Computed values

Task: estimate the r2SCAN result for an O atom (bonded to 1 Ga and 3 Zn; 3.61 Å from the defect) at interstitial H (charge -1; as a hydroxyl; nearest metals Zn at 2.4 Å, Ga at 2.6 Å, Zn at 2.6 Å, Ga at 2.6 Å and Zn at 3.0 Å) in amorphous Ga-Zn oxide (Ga:Zn = 1:2) (remark: such values missed their lab check; a learned potential made the glass; metals trap two of the electrons, and in HSE06 such forms are almost never as stable as charge +1).
Answer: ¹⁷O quadrupole coupling constant (C_Q) -3.45 MHz and quadrupole asymmetry parameter η 0.08

Q: What does r2SCAN+rVV10 on rev-vdW-DF2 geometries give for an ordered monolayer of the amine C12H27N (R-NH2 → RNH2*, R = dodecyl) on bare W$_{2}$N(001) crystallizing in the tetragonal β-Mo$_{2}$N type (surface density 5.46 molecules per nm², 1 in each cell) (remark: not checked against measurements; the uncoated surface has a lower, rebuilt form)?
A: The energy of reaction per attached molecule starting from the unfunctionalised substrate and the gas (negative if downhill) is -2.31 eV.

Q: What does RPBE//rev-vdW-DF2 give for CHCHCCHC(ads) → CHCHCCH(ads) + C(ads) on Al-terminated NiAl(100) (remark: not checked against measurements)?
A: The reaction energy with each species adsorbed separately is -0.46 eV.

Task: estimate the rev-vdW-DF2 result for the reaction Si2Cl6* → SiCl2SiCl3* + Cl* on Si-terminated Mo5Si3(110) (remark: not checked against measurements).
Answer: reaction energy with each species adsorbed separately -2.12 eV

Task: estimate the r2SCAN+rVV10 result for a single Al adatom at an A step (with a square microfacet) of Mg(0001) (remark: this method missed its lab check on metal adatoms; the adatom is metastable, as it's lower once it enters or rearranges the surface).
Answer: step-foot adsorption energy, E$_{ads}$ = E(slab+atom) − E(slab) − E(atom) -3.320 eV

Task: estimate the r2SCAN result for Mn substituting for Sc at the coincidence interface of Al$_{3}$Sc(111) with Ta-terminated WC-type TaN(0001) (substituting for Sc 3.6 Å from the interface plane, one solute atom per 0.87 nm², matched at 1:4 surface cells, rotated by 0°, TaN strained by -1.6% and -1.6%) (remark: not checked against measurements; an idealized interface, with no sites tried inside the TaN).
Answer: segregation energy from substitutional solution in the Al$_{3}$Sc bulk (negative when the solute is bound) 0.01 eV

Task: estimate the r2SCAN+rVV10 with HSE06 band edges result for interstitial Ar in orthorhombic Sb2Se3 [Pnma] (in the growth that favours it most, with chemical potentials relative to the elements of 0 eV for Ar) (remark: a lower state may be missing; not converged with the cell's size; not checked against measurements).
Answer: energy of formation for net charge +1 with the electron chemical potential at the VBM 2.06 eV, energy of formation for net charge 0 with the electron chemical potential at the VBM 1.56 eV and formation energy with the Fermi level at midgap 1.56 eV

Task: estimate the r2SCAN with a full core hole result for an O atom (neighbours Zn at 1.96 Å (which has 4 O), In at 2.09 Å (4 O), In at 2.14 Å (6 O), Zn at 2.22 Å (5 O)) in amorphous In-Zn-O with In:Zn = 1:1 (quenched structure 5, no defects, broadening of 1 eV, energy axis shifted so the ZnO peak matches experiment) (remark: not checked against measurements; a learned potential made the glass).
Answer: σ$_{peak}$ (O K-edge absorption, 1st of 3 peaks) 0.93 Mb, σ$_{abs}$ at O K-edge peak 2 of 3 0.93 Mb and O K-edge absorption cross section at the 3rd of 3 peaks 0.34 Mb

Task: estimate the r2SCAN result for the Ga$_\text{Ge}$-Sb$_\text{Ge}$ complex in rutile germanium oxide [P4$_{2}$/mnm, No. 136] (most stable geometry for each charge state) (remark: not checked against measurements).
Answer: lowest principal elastic dipole moment at charge 0 (positive sign: defect expands the lattice) 10.9 eV, P$_{2}$ (q = 0), elastic dipole tensor eigenvalue with P$_{1}$ ≤ P$_{2}$ ≤ P$_{3}$ (positive for expansion) 14.5 eV and largest eigenvalue of the defect force-dipole tensor at charge 0 (positive when the defect expands the lattice) 18.1 eV

Q: What does r2SCAN+rVV10 give for antipolar o-Hf$_{0.5}$Zr$_{0.5}$O$_{2}$ (Pbca) with 3.12% Ba cation substitution compensated by 1.56% vacancies on the O sublattice (+2% biaxial strain relative to the polar phase's (111) plane, lowest-energy orientation for this phase, one Zr$_{16}$Hf$_{15}$BaO$_{63}$ SQS cell) (remark: not checked against measurements)?
A: The calculated band-gap energy (counting any defect levels) is 4.3 eV.

Q: What does HSE06 ΔSCF on r2SCAN geometries give for an O atom (of a hydroxyl; neighbours Ga at 1.92 Å (which has 4 O), Zn at 2.04 Å (4 O), Zn at 2.43 Å (5 O); H at 0.992 Å; 0.99 Å from the defect) at interstitial H (charge -1; as a hydroxyl; nearest metals Zn at 2.3 Å, Ga at 2.4 Å, Ga at 2.5 Å, Ga at 2.7 Å and Ga at 2.8 Å) in amorphous Ga-Zn oxide (Ga:Zn = 2:1) (remark: a learned potential made the glass; metals trap two of the electrons; includes a lasting rearrangement of the glass; without the cell's charged background, about 0.2 eV higher per unit of positive charge)?
A: The ΔBE(O 1s) relative to the O mean in the defect-free film is 1.17 eV.

Q: What does r2SCAN on HSE06 geometries give for the point defect Ni$_\text{Zr}$ in monoclinic zirconium oxide (charge +2, spin 1, about C1 symmetry, nucleus: Zr with 7 O at 2.03 to 2.38 Å, 2.38 Å from the atom with the most spin) (remark: not checked against measurements; a lower, rearranged state exists)?
A: The ⁹¹Zr nuclear quadrupole coupling constant (NQCC) is -49.3 MHz.